Calculated properties

The reaction Si-CH3 + H2 → Si-H + CH4 of one molecule with one Si-CH3 bond in amorphous Si36N22C28H54 (SiCN:H, [H] = 39 at.%) (lowest obtained in a survey of bonds of the same type) was studied in r²SCAN on r²SCAN+rVV10 geometries (remark: barely checked against measurements; the glass is a bond-switching model; probably about 0.2 eV too low, to judge by coupled cluster on molecules), where its TS energy (relative to the isolated molecule and bare glass) equals 2.66 eV.
Within PW6B95-D3(BJ)//ωB97X-D3(BJ), the reaction of SiF4 with Si2H6 to form SiH3SiF3 and SiH3F in the gas phase (remark: not checked against measurements) is found to have a 298 K reaction enthalpy of 27.4 kJ mol⁻¹.